SiC3 [R3m], (11-20) surface, 5.6 Å film by PBE+rVV10L -> electron affinity 4.7 eV
ordered Ge₀.₅Si₀.₅O₂(010) [Cmmm], 12.3 Å film by DFT (PBEsol) -> electron affinity 5.5 eV
ordered In₀.₅Ga₀.₅Se [Cm], ultrathin sheet, 3 layers by DFT-LDA (remark: doubtful) -> electron affinity 4.3 eV
arsenious sulfide (As₂S₃) [P2₁/c], ultrathin sheet, 1 layer by HSE06@PBE -> electron affinity 3.5 eV